First-principles data

crystal; symmetry; theory; B_0 [GPa]
orthorhombic CaSc2O4; Pnma; r2SCAN; 158
monoclinic Y2SbO4(AsO4); P2/c; r2SCAN; 151
tetragonal CaCuTeF; P4/nmm; r2SCAN; 63
monoclinic Ba3Y2Cu2PtO10; C2/m; r²SCAN+U; 117